Simulation summary

Al-doped 4H-SiC (N_Al = 10^20.7 cm⁻³, T_growth = 1700 °C, anion share = 1) was studied in VASP (PBEsol), where its base-10 logarithm of the hole concentration per cm³ equals 20.70, its acceptor transition level relative to the VBM equals 0.160 eV, its log10 of the compensating charge density in cm⁻³ equals 17.75 and its dopant supersaturation equals 0.399 eV.

Within our DFT code (r2SCAN), GaAs, doped with 10^18.4 cm⁻³ Be, grown at 450 °C with anion share 0.55 is found to have a base-10 logarithm of the hole concentration per cm³ of 18.40, an acceptor transition level relative to the VBM of 0.0202 eV and a dopant supersaturation of -0.597 eV.